Formula; Space group; Case; Functional; Remark; Specific surface energy [J/m²]
SrCa4O4(O2); #139; (110) slab; DFT (r2SCAN); -; 0.70
BaSrBiInS5; #36; (010) slab; r2SCAN+rVV10; -; 0.61
CoPd; #63; (001) slab; RPBE; -; 1.48
CsCuHfTe3; #63; (130) slab; DFT (r2SCAN); -; 0.27
Ra2Ba2CuAsS3; #194; (10-16) slab; DFT (r2SCAN); -; 0.65
SiTe2; #199; (110) slab; r2SCAN+rVV10; -; 0.26
Si2Te2SeS; #5; (001) slab; r2SCAN+rVV10; -; 0.47
CsScSe2; #194; (0001) slab; r2SCAN+rVV10; may be polar; 1.30
Ni8GeSi7; P-1; (010) surface, no spin; DFT (r2SCAN); -; 1.83
CaIr2B2; Fddd; (111) surface; r2SCAN+rVV10; -; 1.78
Co4AlGe3; #146; (10-11) slab; DFT (r2SCAN); -; 1.49
SrRuSi2; #63; (150) slab; DFT (r2SCAN); -; 1.02
Rb4SrO2(O2); #66; (131) slab; DFT (r2SCAN); -; 0.32
Ac2GaAlO6; #123; (221) slab; DFT (r2SCAN); -; 1.56
perovskite CaNbO3; -; (121) slab; DFT (r2SCAN); -; 1.43
Cs5Ge3; #5; (101) slab; DFT (r2SCAN); perhaps lowered by a distortion; 0.09
Ti3Os5Ge2; R-3m; (10-11) surface; DFT (r2SCAN); -; 2.97
ScNb2Os4Al; #123; (100) slab; DFT (r2SCAN); -; 2.82
AgCu2SbSe4; #121; (001) slab; DFT (r2SCAN); -; 0.29
Hf2ZrTa2Fe2Os5Ir3Al5; #5; (123) slab, ISPIN = 1; DFT (r2SCAN); may be polar; 2.80
Cs2Cu3Au3S4; P-3m1; (01-11) surface; r2SCAN+rVV10; may be polar; 0.54
Mg5O4Te; C2; (130) surface; DFT (r2SCAN); -; 0.28
LuSc2Ge3; Cmcm; (001) surface; DFT (r2SCAN); -; 1.24
RhAg12Au7Zn8; #160; (01-12) slab; DFT (r2SCAN); -; 0.92
Ba3Cu2Sc2O5Te2; I4/mmm; (105) surface; DFT (r2SCAN); -; 0.71
AcPd2As2; I4/mmm; (103) surface; DFT (r2SCAN); -; 0.66
Cu2RhSiTe4; #121; (103) slab; DFT (r2SCAN); -; 0.25
CuTe; P3m1; (10-10) surface; r2SCAN+rVV10; -; 0.37
BaCu6HgIn6O14; #148; (12-32) slab; DFT (r2SCAN); -; 0.67
hexagonal La2O3; P-3m1; (0001) surface; r2SCAN+rVV10; -; 0.98
Th2Cu3Ag; #191; (20-21) slab; DFT (r2SCAN); -; 1.23
Ac2Pd6Si; #166; (10-11) slab; DFT (r2SCAN); -; 0.98